When orthorhombic Ba2GeSi in Amm2 is calculated with MACE-MPA-0 (machine-learned potential), the GH is 16.18 GPa, the E_Hill is 41.06 GPa, the polycrystalline Poisson's ratio ν (Hill average) is 0.269, the aggregate compressional wave velocity VP is 3.272 km/s, the speed of sound (shear waves, polycrystal) is 1.839 km/s and the Debye characteristic temperature from elastic data is 190.8 K.

When tetragonal MoO6W in P4mm is calculated with PBE, the mean atomic volume is 14.4 Å³ per atom.

As measured, Sn3N4 (γ, spinel, Fd-3m) has a shear modulus of 64 GPa (nanoindentation). When β-Sn3N4 in P63/m is calculated with PET-OMat-S (machine-learned potential), the GH is 29.87 GPa, the E_Hill is 82.15 GPa, the c11 is 148.2 GPa, the c12 is 99.34 GPa, the c13 is 64.46 GPa and the c33 is 240.4 GPa.

When N substituting for C (next to 6 Ta) in TiTa3Al2C2 in P3m1 (1 in 8) is calculated with MACE-MPA-0 (machine-learned potential), the ΔE_sub is -0.32 eV.

When In substituting for Cd (InCd) (next to 6 S) in rhombohedral Cd4S3Te in R-3m (sublattice concentration 1/16) is calculated with r2SCAN, the density of states within about 0.4 eV of the Fermi energy is 0.102 states/eV per atom.

We ran PBEsol on Al substituting for Si (AlSi) (site 2 of 2) in trigonal C2HfSi in P3m1 (sublattice concentration 1/8) and found that its a-axis lattice constant is 3.327 Å, its lattice parameter c is 10.89 Å, its average distance from the dopant site to its 4 nearest neighbors is 2.072 Å and its relative change in volume per atom is 0.750 %.

We ran LAK on a two-dimensional crystal of MoSe3TeW (remark: doubtful) and found that its CBM depth below vacuum is 3.35 eV.

We ran PBEsol on orthorhombic PdPtSi2(100) surface in Pmn21 (5.3 Å thick) and found that its density of states within about 0.2 eV of the Fermi energy is 0.392 states/eV per atom.

We ran PBEsol on cubic CdZr3(111) surface in Pm-3m (10.1 Å thick) and found that its density of states within about 0.2 eV of the Fermi energy is 1.200 states/eV per atom.

When trigonal Al4Li5(11-20) surface in P-3m1 (6.7 Å thick) is calculated with r2SCAN, the density of states within about 0.2 eV of the Fermi energy is 0.402 states/eV per atom.

We ran MACE-MPA-0 (machine-learned potential) on a neutral Al vacancy defect (VAl) (site 1 of 7) in triclinic Al4W in P1 (supercell of 30 atoms, under tungsten-rich conditions) and found that its defect formation energy is 2.11 eV.

We ran MACE-MPA-0 (machine-learned potential) on tetragonal Al2MnMo3(110) surface in P4mm (4.4 Å thick) and found that its surface energy per unit area is 2.03 J/m^2.